Sb<sub>2</sub>SO<sub>6</sub> [Ccce], in the unit cell of Sb<sub>2</sub>SeO<sub>6</sub>; DFT-r2SCAN; photon energy at which the absorption coefficient reaches 10 μm⁻¹: 3.292 eV; reflectance at 589 nm: 18.27 %; refractive index at 589 nm: 2.493; extinction coefficient κ (λ = 589 nm): 0.000; refractive index at 193 nm: 2.068; extinction coefficient κ (λ = 193 nm): 1.718
ordered Sn<sub>0.5</sub>Ge<sub>0.5</sub>Se<sub>2</sub> [P-42c]; DFT (LDA) (remark: doubtful: it relaxed to a cell whose proportions differ from the given one's by over 8%); photon energy at which the absorption coefficient reaches 10 μm⁻¹: 1.776 eV; reflectance at 589 nm: 37.72 %; refractive index at 589 nm: 3.933; extinction coefficient κ (λ = 589 nm): 0.962; refractive index at 193 nm: 1.641; extinction coefficient κ (λ = 193 nm): 1.987
Zn<sub>3</sub>InAlSe<sub>6</sub> [R3], -1.5% equibiaxial strain in (0001); DFT-r2SCAN; photon energy at which the absorption coefficient reaches 10 μm⁻¹: 3.359 eV; reflectance at 589 nm: 22.87 %; refractive index at 589 nm: 2.827; extinction coefficient κ (λ = 589 nm): 0.126; refractive index at 193 nm: 2.341; extinction coefficient κ (λ = 193 nm): 2.050
Al<sub>3</sub>BNP<sub>3</sub> [Cm], -2% equibiaxial strain in (010); DFT-HSE06; photon energy at which the absorption coefficient reaches 10 μm⁻¹: 3.136 eV; reflectance at 589 nm: 26.34 %; refractive index at 589 nm: 3.107; extinction coefficient κ (λ = 589 nm): 0.065; refractive index at 193 nm: 2.698; extinction coefficient κ (λ = 193 nm): 2.811
Pb<sub>2</sub>HfTiO<sub>6</sub> [P4/mmm]; DFT-r2SCAN; photon energy at which the absorption coefficient reaches 10 μm⁻¹: 3.441 eV; reflectance at 589 nm: 21.78 %; refractive index at 589 nm: 2.750; extinction coefficient κ (λ = 589 nm): 0.000; refractive index at 193 nm: 2.477; extinction coefficient κ (λ = 193 nm): 1.472
NaHSe [P4/nmm]; rev-vdW-DF2; photon energy at which the absorption coefficient reaches 10 μm⁻¹: 4.295 eV; reflectance at 589 nm: 13.03 %; refractive index at 589 nm: 2.129; extinction coefficient κ (λ = 589 nm): 0.001; refractive index at 193 nm: 1.890; extinction coefficient κ (λ = 193 nm): 1.710
Sc<sub>6</sub>TeO<sub>12</sub> [R-3], pressure: 4 GPa; DFT-r2SCAN; photon energy at which the absorption coefficient reaches 10 μm⁻¹: 5.285 eV; reflectance at 589 nm: 12.97 %; refractive index at 589 nm: 2.126; extinction coefficient κ (λ = 589 nm): 0.000; refractive index at 193 nm: 2.788; extinction coefficient κ (λ = 193 nm): 0.899
Sr<sub>3</sub>MoO<sub>6</sub> [C2/m], pressure: 5 GPa; DFT-PBEsol; photon energy at which the absorption coefficient reaches 10 μm⁻¹: 2.896 eV; reflectance at 589 nm: 17.46 %; refractive index at 589 nm: 2.436; extinction coefficient κ (λ = 589 nm): 0.000; refractive index at 193 nm: 2.339; extinction coefficient κ (λ = 193 nm): 0.248